Computed values

formula	space group	system	theory	remark	result
SrRh2Ge2	I4/mmm	r2SCAN structure	HSE06 + Boltzmann transport with a constant mean free path	the same calculation in r2SCAN missed its lab check; the mean Hall coefficient's sign depends on the scattering that is assumed	apparent charge-carrier density from the modulus of the mean Hall constant at 295 K 12.7 ×10²² cm⁻³; Hall mobility at 295 K normalized to a 1 nm mean free path 0.223 cm²/Vs
Si at the coincidence interface of Cu(111) with Ru(0001)	-	one solute atom per 0.72 nm², matched at 13:12 surface cells, rotated by 16.1°, Ru strained by -2.7% and -2.7%	DFT-r2SCAN	this method missed its lab check; an idealized interface, with no sites tried inside the Ru; the conductor would break within itself first	ΔW$_{sep}$ per solute atom (Rice-Wang), solute on the Cu fracture surface, negative for embrittlement 0.07 eV; ΔW$_{sep}$ (solute on the Cu fracture surface) 0.02 J/m^2
the reaction CH3C(O)2CHC(CH3)O* → CH3C(CH)O* + CH3C(O)O* on Cu(111)	-	-	rev-vdW-DF2	-	length of the breaking C-C bond at the TS 1.91 Å; modulus of the imaginary harmonic frequency of the transition structure on a rigid slab 359 1/cm; transition-state net Bader charge of the adsorbate -1.52 e; ZPVE correction to the forward barrier height -0.07 eV
β-silicon nitride	P6$_{3}$/m, no. 176	vacancy–Ge complex (Va$_{\mathrm{Si}}$–Ge$_{\mathrm{Si}}$), charge -1, spin 1/2, about C1 symmetry, nucleus: Ge with 4 N at 1.80 to 1.87 Å, part of the defect, 3.73 Å from the atom with the most spin	DFT-HSE06	the isotropic part lacks core polarization	⁷³Ge Fermi contact hyperfine interaction -0.03 MHz; ⁷³Ge anisotropic hf coupling A$_{aniso}$ (A∥ = A$_{iso}$ + 2A_aniso) -0.05 MHz